At the level of a mean-field microkinetic model on rev-vdW-DF2 (worse than guessing on published processes), thermal ALD of Ru on the Ru(0001) surface from alternating pulses of [RuCl₂(CO)₃]2 and Zn(C₂H₅)₂ (doses: 10 Pa for 2 s then 100 Pa for 10 s, with 5 s purges) (remark: this model missed its lab check; the model has no sink for the precursor's carbon, so any that stays limits growth; by-products leave only because the model's crowding weakens their binding; unlimited, CVD-like growth from an endless supply of gas, with solid C favoured) shows a net growth per cycle (GPC) of Ru at 400 °C of 2.2 atoms/nm².